Calculated properties

HCl + Al(OH)2(OAlF(OH)(H2O))(H2O) → AlFCl(OH)(H2O) + Al(OH)3(H2O) in aqueous solution, 1 M in pure H2O, no dissociation, no explicit solvent waters | LC-ωPBE-D3(BJ)/SMD//B3LYP-D4 (remark: checked against only a few measurements) | reaction free energy at 25 °C 4.1 kJ mol⁻¹
amorphous SiO2 with 4.1 OH per 100 Å² of surface, reaction [C2H3O2]* + Ti(NMe2)4 → NMe2* + [C2H3O2]Ti(NMe2)3 (Ti(NMe2)4 = tetrakis(dimethylamido)titanium) at a full inhibitor layer of acetic acid (bound by AcOH + OH* → C2H3O2* + H2O; 3.4 per nm²), slab cell with a surface area of 1.45 nm² | ωB97M-V//r²SCAN+rVV10 (remark: not checked against measurements; from a constrained structure, not a true saddle; one patch of a glass that a learned potential made; the slab has a lower form) | apparent activation energy relative to the separated reactants -0.16 eV | ΔE‡ (from the adsorbed state) 0.66 eV
amorphous In-Ga-Zn oxide (In:Ga:Zn = 4:2:3), interstitial H (charge 0; as H on metal; nearest metals Zn at 1.8 Å, Ga at 2.6 Å, Zn at 2.8 Å, In at 2.8 Å and In at 3.1 Å) | LAK on r²SCAN geometries (remark: not checked against measurements; a learned potential made the glass; the structure isn't a minimum in HSE06; this form is never the stable one in HSE06) | root-mean-square width of the entire electron spin resonance spectrum arising from indium, gallium and hydrogen hyperfine interactions 20.5 mT | RMS field spread σ_B of the whole In, Ga and H EPR hyperfine pattern about its center of gravity (largest single-nucleus contribution excluded) 9.9 mT | spin participation number divided by the number of atoms in the cell (N ≈ 170) 0.031
gas-phase dissociative electron attachment e⁻ + W(CO)5(CNMe) → W(CO)4(CNMe)⁻ + CO, CNMe: methyl isocyanide | PBE0-D3(BJ)//ωB97X-D3(BJ) (remark: not checked against measurements) | thermochemical reaction threshold ΔE(0 K) 0.27 eV
Cl substituting for one Ru atom at a depth of 0.7 Å in Ru(10-10), Cl moves off-site on relaxation | r²SCAN+rVV10 on rescaled rev-vdW-DF2 geometries (remark: the same calculation in rev-vdW-DF2 missed its lab check on pure metals) | incorporation energy of Cl in place of Ru (Cl supplied by gaseous HCl minus ½ H2, displaced atom going to crystalline Ru) -0.29 eV | energy change on moving the impurity to this site from an equivalent site 4.6 Å below the surface -4.93 eV
Σ13(320) symmetric tilt grain boundary about the [001] axis in fcc copper | r2SCAN meta-GGA (remark: this method missed its lab check) | grain boundary energy per unit area 0.842 J/m2 | interfacial excess volume per unit area 0.22 Å
Mo(110)/wz-Al0.67Sc0.33N(0001)/Mo(110) heterostructure under short-circuit conditions, 8 cation planes thick, ordered alloy with zigzag chains of the rarer cation, bcc Mo strained to fit the film, abrupt single-domain model, with 1 N added for each outermost cation at its top interface, polarized toward the top interface | r²SCAN+rVV10 (remark: not checked against measurements) | normal component of the zero-field polarization for the geometry of the film's central layers, measured from the centrosymmetric layered hexagonal structure 111.8 μC/cm² | electric displacement at the centre of the film 114.5 μC/cm² | mid-film ε_⊥ (vs. bulk clamped to the film's in-plane lattice) 0.7 % | bulk value of the average out-of-plane cation–anion polar shift 0.50 Å
t-Hf0.5Zr0.5O2 (P42/nmc), +3% biaxial strain relative to the polar phase's (101) plane, lowest-energy orientation for this phase, one Hf16Zr16O64 SQS cell | r²SCAN+rVV10 (remark: not checked against measurements; the tetragonal cell is distorted, and is tetragonal only on average) | smallest pseudocubic lattice constant 5.055 Å | intermediate pseudocubic lattice constant 5.191 Å | longest pseudocubic lattice parameter 5.207 Å